DFT results

compound; space group; system; functional; remark; result; lab value
InSc5Y2N8; C222; -; HSE; -; calculated band gap 1.52 eV; -
Mn; Im-3m; -; GGA-PBE; not the ground state; bulk modulus 247 GPa; Mn (cubic, I-43m): bulk modulus 125 GPa (293 K, adiabatic)
Ni2RuGd2B6; Cmmm; -; PBE+U; -; "lattice constant a 8.055 Å; lattice constant b 8.645 Å; lattice constant c 3.515 Å"; -
SnZrTe4; P2/m; uniaxial strain ∥ [001]: +1%; PBE+D3(BJ); -; "density of states within about 0.2 eV of the Fermi level 0.468 states/eV per atom; energy relative to the unstrained cell 0.400 meV/atom; uniaxial stress, positive in tension 0.463 GPa"; -
Pb4S2SeTe; Pmm2; -; r²SCAN; -; electron effective mass 0.29 electron masses; -
Al3P2As; P3m1; -; PBE+D3(BJ); -; hole mass (harmonic mean over directions) 0.314 m_e; -
TiZrSrBaO6; Pmm2; (001) plane strained biaxially by +1.5%; GGA-PBEsol; -; volume 13.7 Å³ per atom; -
Sc2Sb2S3Te3; Cm; -; LAK; doubtful: it includes the strain energy of another functional's geometry; formation energy -0.91 eV per atom; -